Compound  System  Theory  Remark  Interfacial Pb–Au contact density (Pb in the film, Au in the electrode) [per nm²]  Length of the shortest contact between lead in the film and gold in the electrode [Å]  Average Pb–Au contact length (Pb in the film, Au in the electrode) [Å]
a shorted capacitor of tetragonal (P4mm) PbTiO3 (001) between Au(001) electrodes  16 cation planes thick, ending in TiO2 below and PbO above, fcc Au strained to fit the film, abrupt single-domain model, polarized toward the top interface, at the interface that the polarization points toward  r2SCAN+rVV10  not checked against measurements; the electrode is strained by up to 5.7%  6.6  2.79  2.79